Computed values

Calculations on a (100)-oriented film of Ag4In5 (about 10 Å thick, with gold in place of the outermost indium) with TM (remark: doubtful: the cells may differ in a second way, such as a distortion that only some of them made, so their differences needn't come from the stated change) yield a work function of 4.22 eV.
With HSE06, we obtain for a (001) film of SrNi4P2 (about 9 Å thick (on the ordered crystal's own axes), with Zr for the outermost Sr) a work function of 4.57 eV.
Calculations on a (001)-oriented film of Sr2TcO4 (film thickness ~13 Å) with LDA yield a work function of 1.90 eV.
Calculations on a (010)-oriented surface of Sc2Ni2Si (space group No. 15) (film 7.5 angstroms in thickness) with HSE06 yield a work function of 3.71 eV.